Computed values

Compound; Space group; Case; Theory; Remark; Result
single hafnium atom on free-standing graphene with a divacancy whose 4 rim carbons each carry one H; -; adsorption minimum, periodically repeated 74-atom sheet; r2SCAN+rVV10; -; work function (on the atom's side) 3.69 eV
CoSi2; No. 225; freestanding [110]-oriented nanowire, 1.63 nm in diameter,, modeled as a periodic Co21Si42 cell of 63 atoms; RPBE on rescaled r2SCAN geometries; this method missed its lab check on elements' work functions; work function 4.72 eV
AlCo; No. 221; freestanding [111]-oriented nanowire, 0.84 nm in diameter,, modeled as a periodic Al12Co12 cell of 24 atoms; r2SCAN on rescaled PBEsol geometries; this method missed its lab check on elements' work functions; work function 4.58 eV
Rh; No. 225; free-standing (111) nanofilm (thickness 1.76 nm), thickness: 8 atomic layers, adsorbate: H (ordered, top side only), coverage: 8 atoms/nm²; RPBE on rescaled r2SCAN geometries; this method missed its lab check on elements' work functions; work function (mean of the top and bottom faces) 5.02 eV
adlayer of EtCp on Al/Ni-terminated NiAl(110); -; periodic surface cell of 1.64 square nanometres; rev-vdW-DF2; -; "work function (2.4 per nm²) 3.61 eV; mean Bader charge per adsorbate (2.4 per nm²) -0.79 e; work function (4.3 per nm²) 3.59 eV; mean Bader charge per adsorbate (4.3 per nm²) -0.65 e"
pseudomorphic Ir overlayer on Ag(100); -; 3 ML; r2SCAN+rVV10; -; "work function 5.50 eV; shortest distance from the first layer to substrate Ag 2.85 Å; Bader charge per atom of the first layer -0.15 e; magnitude of the top layer's Hirshfeld spin moment per atom 0.00 μB; top layer's d-band centre relative to the Fermi level -1.77 eV"
atomic B adlayer on Ru(10-15); -; periodic surface cell of 1.35 square nanometres; rev-vdW-DF2; -; "work function (0.7 per nm²) 4.93 eV; mean Bader charge per adsorbate (0.7 per nm²) -0.12 e; work function (3.0 per nm²) 5.07 eV; mean Bader charge per adsorbate (3.0 per nm²) 0.01 e"
ScAl3; No. 221; free-standing (110) nanofilm (thickness 0.72 nm), ordered array of 4.2 oxygen adatoms per nm² on the upper face of 5 atomic layers ending in aluminum on both sides; PBEsol on rescaled r2SCAN geometries; this method missed its lab check on elements' work functions; work function (mean of the top and bottom faces) 4.06 eV
overlayer of oxygen adatoms on the ZrSi2(021) slab terminated by Si (bulk axes c < a < b); -; periodic surface cell of 0.92 square nanometres; rev-vdW-DF2; "the surface itself rearranges; lies above a mixture of thinner and denser layers in rev-vdW-DF2"; "work function (6.6 per nm²) 4.93 eV; mean Bader charge per adsorbate (6.6 per nm²) -1.52 e; work function (8.7 per nm²) 5.51 eV; mean Bader charge per adsorbate (8.7 per nm²) -1.47 e; work function (10.9 per nm²) 5.66 eV; mean Bader charge per adsorbate (10.9 per nm²) -1.49 e"
CH3O(ads) layer on hex-MoSi2(10-11) (Si-term.); -; periodic surface cell of 1.07 square nanometres; rev-vdW-DF2; "the surface itself rearranges; at best metastable in rev-vdW-DF2"; "work function (9.4 per nm²) 2.74 eV; mean Bader charge per adsorbate (9.4 per nm²) -0.84 e"
TiSi2; No. 70; freestanding [010]-oriented nanowire, 0.57 nm in diameter,, bulk lattice parameters ordered a < b < c, periodic unit Ti5Si10 with 15 atoms; r2SCAN meta-GGA; "this method missed its lab check on elements' work functions; partly reconstructed from the ideal cut; counted from a Fermi level inside its gap"; work function 4.47 eV
Cu; No. 225; free-standing (111) nanofilm (thickness 1.86 nm), thickness of 9 atomic planes; PBEsol on rescaled r2SCAN geometries; this method missed its lab check on elements' work functions; work function 4.93 eV